lanthanum bismuth scandium oxide (LaBiSc2O6) [No. 156] by GGA-PBE => formation energy per atom -2.74 eV per atom
rhombohedral TaZrCN [R3m, No. 160] by rVV10 (remark: doubtful: it includes the strain energy of another functional's geometry) => formation energy per atom -1.09 eV per atom
orthorhombic VWO$_5$ [Amm2, No. 38] by GGA-PBEsol => formation energy per atom -2.21 eV per atom
AuCuSn2 [P-3m1] by LAK (remark: doubtful: it includes the strain energy of another functional's geometry) => formation energy per atom 0.07 eV per atom